DFT results

compound	system	functional	remark	result
clean (110) surface of tungsten	one impact of a neutral 25 eV F atom, normally incident, aimed 0.87 Å from a top-layer W atom and 0.84 Å from one 2.1 Å deep, substrate temperature 0 K, depths relative to the highest substrate atom, negative above it	r2SCAN molecular dynamics	one trajectory, not a mean	increase in potential energy at t = 21.4 fs 0.58 eV; increase in potential energy at t = 26.1 fs 2.91 eV; increase in potential energy at t = 34.9 fs -3.42 eV; increase in potential energy at t = 39.1 fs -2.01 eV; increase in potential energy at t = 43.3 fs -0.61 eV; increase in potential energy at t = 52.1 fs 2.11 eV
Br-Si(100)(2×1) with one Si-Br bond on each dimer atom	one impact of a neutral 50 eV Ar atom, incident at 75° from the normal, on a line that passes 1.68 Å from Br 2.1 Å above the top and 0.29 Å from Br 2.1 Å above the top, slab at 0 K, depths below the host's highest atom, negative above it	r2SCAN molecular dynamics	one trajectory, not a mean	increase in potential energy at t = 124.9 fs 1.04 eV; increase in potential energy at t = 167.4 fs 1.39 eV